Simulation summary

| Compound | Symmetry | Case | Theory | Result |
|---|---|---|---|---|
| CoNi₂Pd₂ | R3m | - | DFT (r2SCAN) | electronic DOS in a window of about ±0.4 eV centered on the Fermi energy 1.075 states/eV per atom; DOS spin polarization near E_F -71.34 %; largest atomic spin magnetic moment 2.017 μB |
| ordered GaSb₀.₂₅P₀.₂₅As₀.₅ | Pc | 2/2 superlattice | PET-OMat-S (machine-learned potential) | K_0 57 GPa |